[PBEsol] cubic TaRu₃C (space group Pm3̄m), wavelength: 633, thickness: 10: mean absorption cross section per unit volume of a small sphere in water at wavelengths from 400 to 700 nm = 5.5 μm² per μm³, mean absorption cross section per unit volume of a small sphere in water at wavelengths from 700 to 1350 nm = 3.2 μm² per μm³, avg. imaginary dielectric constant from band-to-band transitions (800–2500 nm) = 22.2
[PBEsol] tetragonal PdCu₂ (space group I4/mmm), wavelength: 850, thickness: 10: mean absorption cross section per unit volume of a small sphere in water at wavelengths from 400 to 700 nm = 20.6 μm² per μm³, mean absorption cross section per unit volume of a small sphere in water at wavelengths from 700 to 1350 nm = 4.3 μm² per μm³, avg. imaginary dielectric constant from band-to-band transitions (800–2500 nm) = 27.3
[r2SCAN+rVV10] orthorhombic PdSe₂: mean absorption cross section per unit volume of a small sphere in water at wavelengths from 400 to 700 nm = 13.0 μm² per μm³
[r2SCAN] trigonal Pd₂Te₄Se₃ (space group P31m), wavelength: 633, thickness: 10: mean absorption cross section per unit volume of a small sphere in water at wavelengths from 400 to 700 nm = 11.6 μm² per μm³, mean absorption cross section per unit volume of a small sphere in water at wavelengths from 700 to 1350 nm = 2.7 μm² per μm³, avg. imaginary dielectric constant from band-to-band transitions (800–2500 nm) = 56.7
[PBEsol] tetragonal CaPdCuGe₂ (space group I4̄m2), wavelength: 633, thickness: 10: mean absorption cross section per unit volume of a small sphere in water at wavelengths from 400 to 700 nm = 22.3 μm² per μm³, mean absorption cross section per unit volume of a small sphere in water at wavelengths from 700 to 1350 nm = 7.9 μm² per μm³, avg. imaginary dielectric constant from band-to-band transitions (800–2500 nm) = 18.7
[PBEsol] tetragonal MgPd₄PtSe (space group P4/mmm), wavelength: 633, thickness: 10: mean absorption cross section per unit volume of a small sphere in water at wavelengths from 400 to 700 nm = 16.8 μm² per μm³, mean absorption cross section per unit volume of a small sphere in water at wavelengths from 700 to 1350 nm = 2.8 μm² per μm³, avg. imaginary dielectric constant from band-to-band transitions (800–2500 nm) = 53.1